Simulation summary

According to HSEsol, Mg2Si2PSb3 in C2 has a theoretical band gap of 1.27 eV.